Simulation summary

HSE06 on r²SCAN geometries predicts that a Ga atom (bonded to 4 O; 3.56 Å from the defect) at an O vacancy (charge +2; the missing O was bonded to 2 Ga and 1 Zn; nearest metals Ga at 2.5 Å, Ga at 2.9 Å, Zn at 3.0 Å, Ga at 3.6 Å and In at 3.8 Å) in amorphous InGaZnO4 of low density (4.75 g/cm³) (remark: such values missed their lab check; a learned potential made the glass; the sign means little, as η is near 1) has a C_Q (e²qQ/h) of ⁷¹Ga of -11.7 MHz.